Simulation summary

- ordered InP0.75Sb0.25 in #160: PET-OMat-S (machine-learned potential) (remark: without LO-TO splitting) highest-frequency Γ mode without LO–TO splitting 302 1/cm
- InGa2Al2N5 in #160: PET-OMat-S (machine-learned potential) Hill shear modulus 95.45 GPa, Young's modulus (Voigt–Reuss–Hill average) 239.4 GPa, second-order elastic constant C11 307.0 GPa, second-order elastic constant C12 92.52 GPa, second-order elastic constant C13 73.86 GPa, second-order elastic constant C33 366.4 GPa
- RbMg4P2As in #123, +3.6% uniaxial strain along [100]: PBEsol+D3(BJ) volume per atom 23.9 Å³ per atom
- BaGeAs2O8 in #12: HSE06 hybrid DFT theoretical lowest direct band-gap energy E_dir 5.173 eV
- ZrPdAl in #74: AM05 theoretical band-gap energy 0.00 eV
- IrRhPt10 in C2/m, +3% biaxial strain in the (001) plane: DFT-LDA density of states within about 0.4 eV of the Fermi energy 1.569 states/eV per atom
- In2Ga4N4SbAs in #5: BEEF-vdW volume per atom 19.6 Å³ per atom
- MgPtPd2 in #123: PET-OMat-S (machine-learned potential) volume per atom 15.6 Å³ per atom